Ga₂Al₄N₅P (P3m1), (11-20) in-plane biaxial strain of +2.25%, no out-of-plane cell relaxation / HSE06 hybrid DFT / calculated band gap 0.00 eV